PBE+U gives Sr2Lu2Mn4O11 (space group Cmmm) a calculated band gap on the k-point mesh, which may exceed the true gap (0 if below 0.1 eV) of 0.12 eV.
DFT (r2SCAN) gives KCoGe2O6 (space group C2/c) a calculated band gap on the k-point mesh, which may exceed the true gap (0 if below 0.1 eV) of 1.15 eV.
PBE+U predicts that Eu2Nd3Hg3 (space group P63/mcm) (remark: 4f levels left out) has a calculated band gap on the k-point mesh, which may exceed the true gap (0 if below 0.1 eV) of 0.00 eV.
PBE+U predicts that V9Ag3O16 (space group P-4m2) has a calculated band gap on the k-point mesh, which may exceed the true gap (0 if below 0.1 eV) of 0.00 eV.
PBE+U predicts that Ba2CrV2O9 (space group P2_1) has a calculated band gap on the k-point mesh, which may exceed the true gap (0 if below 0.1 eV) of 1.01 eV.
DFT (r2SCAN) gives K4FeNi3F12 (space group Cmmm) a calculated band gap on the k-point mesh, which may exceed the true gap (0 if below 0.1 eV) of 0.00 eV.
DFT (r2SCAN) predicts that Sr3Ni10O17 (space group C2/m) has a calculated band gap on the k-point mesh, which may exceed the true gap (0 if below 0.1 eV) of 0.00 eV.
PBE+U predicts that KScNiF6 (space group Imma) has a calculated band gap on the k-point mesh, which may exceed the true gap (0 if below 0.1 eV) of 5.30 eV.
DFT-PBE predicts that ErMn6Sn6 (space group P6/mmm) (remark: 4f levels left out) has a calculated band gap on the k-point mesh, which may exceed the true gap (0 if below 0.1 eV) of 0.00 eV.
DFT-PBE predicts that CaCo9Cd2 (space group P4/mbm) has a calculated band gap on the k-point mesh, which may exceed the true gap (0 if below 0.1 eV) of 0.00 eV.
PBE+U predicts that BaNi2Hf2O8 (space group R-3) has a calculated band gap on the k-point mesh, which may exceed the true gap (0 if below 0.1 eV) of 1.62 eV.
PBE+U gives Er4GdAl15 (space group R-3m) (remark: 4f levels left out) a calculated band gap on the k-point mesh, which may exceed the true gap (0 if below 0.1 eV) of 0.00 eV.
PBE+U predicts that Na3Tl3CoO4 (space group P63mc) has a calculated band gap on the k-point mesh, which may exceed the true gap (0 if below 0.1 eV) of 0.98 eV.
DFT (r2SCAN) predicts that KNaMnO3 (space group Cmcm) has a calculated band gap on the k-point mesh, which may exceed the true gap (0 if below 0.1 eV) of 1.21 eV.
PBE+U predicts that Li2Cr3OsO8 (space group R3m) has a calculated band gap on the k-point mesh, which may exceed the true gap (0 if below 0.1 eV) of 1.06 eV.
DFT (r2SCAN) gives K2MnFeF6 (space group P2_1/m) a calculated band gap on the k-point mesh, which may exceed the true gap (0 if below 0.1 eV) of 1.31 eV.